| Compound | Space group | Case | Theory | Result |
|---|---|---|---|---|
| Bi2Sb4Se3Te6 | Cm | - | PET-MAD-S 1.6+D3(BJ) (machine-learned potential) | incompressibility 31 GPa |
| CaSc4Ni5 | P4/mmm, #123 | (101) surface, t_film = 12.4 Å | DFT-PBEsol | surface energy γ 1.79 J/m² |
| Pd2Se3 | R-3c, #167 | neutral antisite palladium on the selenium sublattice (Pd_Se), 30-atom supercell | HSE12s | density of electronic states g(E) within roughly 0.4 eV on either side of the Fermi level 0.411 states/eV per atom |
| infinite-layer CaCuO2 | - | tungsten substitutional on calcium (W_Ca), doped with 25% tungsten | DFT (r2SCAN) | lattice parameter along the a axis 3.848 Å; c-axis lattice parameter 3.013 Å; average distance from the dopant site to its 8 nearest neighbors 2.247 Å; ΔV_atom/V_atom -4.009 % |